First-principles data

## a-HfSiO4, reaction Hf-O + H2O → Hf-OH + H-O of one molecule with one Hf-O bond, at a typical 2.07 Å bond making Hf–O–Hf angles of 98° and 138°, target Hf bonded to 6 O, leaving O to 3 Hf
r2SCAN on r2SCAN+rVV10 geometries results
remark: barely checked against measurements; a learned potential made the glass; other bonds change too; probably about 0.2 eV too low, to judge by coupled cluster on molecules; the search is unsure in glasses with a metal; includes the molecule's move from another atom, where it may react more easily; the attacked bond doesn't fully break
Ea (from the molecule's lowest state next to the bond): 1.42 eV

## amorphous In2O3, In atom (bonded to 6 O; 2.84 Å from the defect) at interstitial H (charge -1; as H on metal; nearest metals In at 1.9 Å, In at 2.0 Å, In at 2.8 Å, In at 2.8 Å and In at 3.1 Å)
r2SCAN results
remark: not checked against measurements; a learned potential made the glass; usually not the lowest form at this charge; includes a lasting rearrangement of the glass; without the cell's charged background, about 0.2 eV higher per unit of positive charge; with the core hole its sign may differ
In 1s BE shift (initial state only) vs. mean In BE of the defect-free film: -0.12 eV
In 1s binding energy shift in the initial-state approximation, relative to the same atom without the defect: 0.01 eV

## wurtzite GaN with In on 33.3% of the cation sites, (0001) film at -3% biaxial strain, one quasi-random Ga32In16N48 cell
r2SCAN+rVV10 results
cell volume normalised by the number of cation sites: 24.10 Å³
lattice constant ratio (c/a): 1.704
mean dimensionless internal parameter, u: 0.3682
half the trace of the in-plane stress tensor (tensile positive): -12.2 GPa

## rock salt AlN with Mg on 25% of the cation sites and Ti on 25% of the cation sites, stress-free, one quasi-random Al24Mg12Ti12N48 cell
r2SCAN+rVV10 results
remark: the same calculation in HSE06 missed its lab check
calculated E_gap (counting any defect levels): 1.08 eV

## gaseous (2,4-dimethylpentadienyl)(ethylcyclopentadienyl)ruthenium (Ru(EtCp)(dmpd)), C atom (bonded to H, 2 C and Ru; C-C 1.43 Å, C-Ru 2.19 Å; one of 2 alike), free molecule
r2SCAN on r2SCAN+rVV10 geometries results
ground-state QTAIM charge of C: -0.06 e
Bader charge on C in the core-hole state, including the charge of the hole: -1.22 e
max–min spread in initial-state C 1s chemical shifts among like atoms: 0.09 eV

## β-Si3N4, Si-site Fe, q = -2, S = 4/2, without phonon–carrier scattering, orientational average
r2SCAN + T-matrix and Boltzmann transport results
remark: this method missed its lab check on dopants that give free carriers; the defect's scattering is probably a little low; leaves out scattering by the defect's spin or reorientation; may not be converged in the phonon mesh; this method makes the pure crystal's conductivity far too high; a defect's relative effect may be much too large
threshold defect concentration (10% decrease in lattice thermal conductivity κ_lat, 300 K): 2.2e+18 per cm³
threshold defect concentration (50% decrease in lattice thermal conductivity κ_lat, 300 K): 3.4e+19 per cm³

## pristine W(110), tetrakis(dimethylamido)hafnium adsorbed on a full inhibitor layer of trimethoxy(phenyl)silane (bound by SiPh(OMe)3 → SiC9H13O3* + ½ H2; 1.3 per nm²), less one molecule per cell,, 1.48 nm² periodic slab model
optB88-vdW//r2SCAN+rVV10 results
remark: not checked against measurements
molecular adsorption energy (negative if bound): -2.50 eV

## rutile TiO2 (P42/mnm), Ti-site Ag, spin-polarized, total moment 1 μB at charge state -2 and 0 μB at charge state -3
HSE06 + one-dimensional multiphonon theory results
remark: depends on the cell's size; the host also self-traps holes; from an extrapolated curve; other routes probably dominate; depends on where the coupling is taken; such values missed their lab check badly, and real capture can be far faster
direct nonradiative multiphonon hole capture cross section at room temperature, initial charge state -3: 9.4e-23 cm²
direct nonradiative multiphonon hole capture cross section at T = 150 K, initial charge state -3: 6.7e-23 cm²
direct nonradiative multiphonon hole capture cross section at T = 450 K, initial charge state -3: 2e-22 cm²
nonradiative hole capture coefficient at room temperature, direct multiphonon emission, for a centre initially in charge state -3: 6.8e-16 cm³/s
Ea of the hole-capture cross-section σp(T) around 300 K (initial charge state q = -3): 0.03 eV

## SiMe3(NMe2) adsorbed on Ir(111), with a quarter layer of O in fcc hollows (2×2), coverage 0.98 per nm², intact
r2SCAN+rVV10 results
remark: at best metastable, as a reacted form is lower in r2SCAN+rVV10
shortest interfacial H-Ir bond, adsorbate H to substrate Ir: 1.79 Å
largest change in C–H bond distance upon adsorption: 0.140 Å
largest change in C–N bond distance upon adsorption: -0.074 Å
largest change in Si–N bond distance upon adsorption: 0.043 Å

## diamond cubic Si (Fd-3m), interstitial As, net spin 0 μB at charge +3 and 1 μB at charge +2
DD-r2SCAN results
remark: the same atoms are lower as another defect; it has rearranged away from the named sites; one charge is never the lowest (negative U); such values missed their lab check
Eem^vert (e⁻ capture, initial q = +3): 0.72 eV
vertical photoionisation energy for hole release from charge state +3: 0.43 eV

## reaction TiCpCl3(g) + 21/4 SiH3Cl(g) → TiSi2(s) + CpH(g) + 7/4 SiHCl3(g) + 3/2 SiCl2(g) + 13/2 H2(g)
r2SCAN+rVV10//rev-vdW-DF2 results
remark: this method missed its lab check, putting depositions too far uphill
reaction energy without zero-point or thermal corrections: 3.00 eV
reaction free energy ΔG(T = 200 °C, pi = 1 bar for each gas): 0.40 eV
reaction free energy ΔG(T = 300 °C, pi = 1 bar for each gas): -0.09 eV
reaction free energy ΔG(T = 400 °C, pi = 1 bar for each gas): -0.58 eV

## F⁻-induced scission of the Ti–O bond of Ti(OH)3-OSi(OH)3 (a model cluster for Ti silicate) in water, 1 M etchant, 3 more waters treated explicitly, bond from the metal to the incoming group forms first
ωB97M-V/C-PCM//B3LYP-D4 results
remark: this method missed its lab check; includes the metal's uptake of water; the metal may hold too few waters; forms with a further bridge, which can be much lower, were left out
ΔG(separated reactants → product complex) at 25 °C: -9.6 kJ/mol

## the gas-phase oxidative addition RuCl2(CO)2 + HCl → RuHCl3(CO)2
r2SCAN-D4//ωB97X-D3(BJ) results
remark: the same calculation in ωB97M-V missed its lab check on activation energies
activation enthalpy at 298 K relative to the separated reactants on the singlet surface: 55.3 kJ/mol

## bare TiN(100), Mo(C6H6)2 adsorbed on a full inhibitor layer of acetylacetone (enol) (bound by Hacac → C5H7O2* + ½ H2; 3.4 per nm²), less one molecule per cell,, 1.78 nm² cell
optB88-vdW//r2SCAN+rVV10 results
remark: not checked against measurements; a structure isn't fully relaxed; its electronic state is in doubt
molecular adsorption energy (negative if bound): -0.65 eV

## amorphous InGaZnO4, O atom (bonded to 2 In and 2 Zn; 3.15 Å from the defect) at an O vacancy (charge +2; the missing O was bonded to 3 In and 1 Zn; nearest metals In at 2.2 Å, In at 2.4 Å, Zn at 2.5 Å, In at 2.5 Å and Zn at 3.1 Å)
r2SCAN results
remark: not checked against measurements; a learned potential made the glass; without the cell's charged background, about 0.2 eV higher per unit of positive charge; with the core hole its sign may differ
O 1s BE shift (initial state only) vs. mean O BE of the defect-free film: 0.37 eV
O 1s binding energy shift in the initial-state approximation, relative to the same atom without the defect: 0.45 eV

## gas-phase WOF4 + AlH(CH3)2 ligand-exchange product complex before dissociation into WH(O)F3 and Al(CH3)2F, total electron spin 0
ωB97X-V results
W-F internuclear distance for the bond broken in going from reactants to products: 2.21 Å
Mayer bond order of the reaction's scissile W–F bond: 0.30
Al-H internuclear distance for the bond broken in going from reactants to products: 4.19 Å
Mayer bond order of the reaction's scissile Al–H bond: 0.00
tungsten–hydrogen distance for the bond that the reaction forms: 1.70 Å
W-H MBO (bond formed on reaction): 0.97

## clean ruthenium (0001) surface, ordered monolayer of the alkyne C6H10 (R-C≡CH → RCC* + ½ H2, R = butyl)
r2SCAN+rVV10 on rev-vdW-DF2 geometries results
remark: not checked against measurements; a small difference, which magnifies errors
differential reaction energy per molecule from 3.97 to 4.54 molecules/nm² (negative = favorable): -2.3 eV
differential reaction energy per molecule from 4.54 to 5.29 molecules/nm² (negative = favorable): -2.7 eV

## amorphous SiN:H containing 20 at.% hydrogen (modeled as Si44N62H26), one triplet O2 molecule, guest in the most stable position of one cell, its centre 2.03 Å from the nearest atom of the empty glass, nearest guest–host pair O–H at 1.89 Å
r2SCAN on r2SCAN+rVV10 geometries results
remark: not checked against measurements; the glass is a bond-switching model; the search can miss sites where the gas takes an electron or reacts
incorporation energy relative to the isolated gas species (negative if bound): 0.38 eV

## NH3 adsorbed on bare zinc-blende ZnS(110), molecular adsorbate, areal density 0.82 nm⁻²
rev-vdW-DF2//r2SCAN+rVV10 results
remark: the same calculation in r2SCAN+rVV10 missed its lab check
adsorption energy (negative if bound): -1.17 eV

## zb-Ga0.75Sc0.25N:La with La on 4.17% of cation sites, stress-free, Ga34Sc12La2N48 SQS supercell, one configuration
HSE06 on r2SCAN+rVV10 geometries results
remark: not checked against measurements
valence band offset relative to the wurtzite phase (anion-aligned): -0.01 eV
CBM offset from the wurtzite phase with alignment at the anions: -0.22 eV

## the reaction CCHNC* → CHC* + CN* on Co/Si-terminated CoSi(100)
optB88-vdW//rev-vdW-DF2 results
remark: not checked against measurements
surface reaction energy ΔE, each adsorbate in its own cell: 0.30 eV

## interstitial oxygen in amorphous indium gallium zinc oxide (In:Ga:Zn = 10:1:1), where the defect of charge 0 is a peroxide species, first O coordinated to Ga at 1.87 Å and In at 2.24 Å, second to In at 2.21 and 2.30 Å
r2SCAN results
remark: a learned potential made the glass; not checked against measurements, and a related check on crystals missed; a single hole may be bound too weakly; one site in one model
effective electron correlation energy (U): -1.16 eV

## gas-phase ion-pair formation e⁻ + GaMe2Cl → GaMeCl⁺ + CH3⁻ + e⁻
ωB97M-V//ωB97X-D3(BJ) results
remark: not checked against measurements
thermochemical threshold at 0 K: 10.10 eV

## gaseous (hexafluoroacetylacetonato)(vinyltrimethylsilane)copper (Cu(hfac)(vtms)), O atom (bonded to C and Cu; one of 2 alike), free molecule
r2SCAN+rVV10 results
bond distance R(O–C): 1.26 Å
bond distance R(O–Cu): 1.92 Å

## amorphous In-Ga-Zn oxide (In:Ga:Zn = 4:1:1), Ga atom (bonded to 5 O; 2.70 Å from the defect) at interstitial H (charge +1; as a hydroxyl; nearest metals In at 2.7 Å, Ga at 2.7 Å, In at 2.7 Å, In at 2.8 Å and In at 2.9 Å)
HSE06 on r2SCAN geometries results
remark: such values missed their lab check; a learned potential made the glass
⁷¹Ga quadrupolar coupling constant C_Q: -16.1 MHz

## wet-chemical Ge-H bond oxidation by aqueous H2O2 in a Ge(SiH3)F2-H cluster representing SiGe, stepwise oxidation mechanism, 3 additional explicit waters, etchant concentration 1 mol/L
ωB97M-V/C-PCM//B3LYP-D4 results
remark: this method missed its lab check; probably too high, as this functional overestimates saddles with a long O-O bond
relative free energy ΔG of transition state 2 (H–O formation with rupture of Ge–H and O–O) at 25 °C with the separated reactants taken as zero: 131.9 kJ/mol

## scandium–molybdenum neutral-atom pair in isolation, state: lowest found, energy reference: free atoms
scalar-relativistic r2SCAN results
remark: not checked against measurements
pair potential V(r) at r = 1.2 Å: 41.71 eV
pair potential V(r) at r = 1.3 Å: 24.68 eV
pair potential V(r) at r = 1.4 Å: 13.88 eV
pair potential V(r) at r = 1.5 Å: 7.200 eV
pair potential V(r) at r = 1.6 Å: 3.299 eV
pair potential V(r) at r = 1.8 Å: -0.466 eV

## interstitial-type H defect near the boundary of non-crystalline ZrO2 on non-crystalline Al2O3, depth of 0.6 Å in amorphous Al2O3 from interface 1, 1 O neighbor(s) in charge state +1, 1 Al and 1 Zr neighbor(s) in charge state -1
HISS results
remark: one site in one model; a metastable level in HSE06; the H stays a proton, with its electrons on the stack's own atoms; the same calculation in HSE06 missed its lab check
E(+1/0) − EV, with EV of amorphous ZrO2: 5.29 eV
E(0/-1) − EV, with EV of amorphous ZrO2: 3.47 eV

## a Ge dangling bond (backed by three Ge) near the interface of GeO2 on Ge(001), 0.9 Å into the Ge from interface 1, total charge 0, reaction: Ge-H + HF → Ge-F + H2
r2SCAN + harmonic transition-state theory results
remark: one path at one site in one model; only H's modes are counted; no tunnelling; not checked against measurements
forward kinetic isotope effect, kH/kD, at 125 °C: 3.2
forward kinetic isotope effect, kH/kD, at 400 °C: 2.1
kH/kD for the reverse reaction at 125 °C: 2.0
kH/kD for the reverse reaction at 400 °C: 2.0

## amorphous SiO2 surface bearing 4.1 OH groups per nm², inhibitor layer of phenylphosphonic acid (bound by PhPO3H2 + OH* → PC6H6O3* + H2O), 1.45 nm² periodic slab model
HSE06-D3(BJ)//r2SCAN+rVV10 results
remark: r2SCAN+rVV10 missed its lab check on layers' densities and losses; one patch of a glass that a learned potential made; the slab has a lower form
coverage-dependent reaction energy per added molecule (0 to 0.7 molecules per nm²): -1.08 eV
coverage-dependent reaction energy per added molecule (0.7 to 1.4 molecules per nm²): -0.86 eV
coverage-dependent reaction energy per added molecule (1.4 to 2.1 molecules per nm²): -1.56 eV
coverage-dependent reaction energy per added molecule (2.1 to 2.8 molecules per nm²): -0.55 eV
coverage-dependent reaction energy per added molecule (2.8 to 3.4 molecules per nm²): -0.46 eV
coverage-dependent reaction energy per added molecule (3.4 to 4.1 molecules per nm²): -0.01 eV

## gaseous AcOH, name: acetic acid
B2GP-PLYP-D3(BJ)//ωB97X-D3(BJ) results
ionization energy without geometry relaxation: 10.89 eV
adiabatic ionisation energy: 10.54 eV

## amorphous Al2O3 surface bearing 7.2 OH groups per nm², reaction [C5H9O2]* + MoCl5 → Cl* + [C5H9O2]MoCl4* at a full inhibitor layer of pivalic acid (bound by tBuCOOH + OH* → C5H9O2* + H2O; 3.6 per nm²), surface cell area 1.11 nm², p = 10 Pa
transition-state theory on HSE06-D3(BJ)//r2SCAN+rVV10 results
remark: not checked against measurements; from a constrained structure, not a true saddle; its electronic state is in doubt; one patch of a glass that a learned potential made; the slab has a lower form; with estimated vibrations
Arrhenius activation energy of the surface reaction starting from the adsorbed state at 400 °C: 3.70 eV
decadic logarithm of the rate coefficient in s⁻¹ for reaction out of the adsorbed state at 400 °C: -17.4
base-10 logarithm of the reactive sticking coefficient, 400 °C: -31.1